First-principles data

HSE06 predicts that HfSn4Se10 (P-3m1) has a theoretical minimum vertical band gap of 1.631 eV. r2SCAN+rVV10 predicts that Pt3GeS4 (Pmm2) has a mean atomic volume of 18.9 A^3/atom. r2SCAN+rVV10 gives Pd₃InSn₂ (P4mm) a density ρ of 9.960 g/cm³, a mean nearest-neighbour distance of 2.723 Å, an a-axis length of 3.588 Å, a unit-cell parameter c of 8.697 Å and an average distance from the Pd site to its first coordination shell of 2.823 Å. r2SCAN gives Sc₃Sn (Pm3̄m) a near-Fermi-level density of states (DOS, window half-width ≈ 0.2 eV) of 2.033 states/eV per atom and an avg. Fermi velocity v_F of 1.935 10⁵ m/s.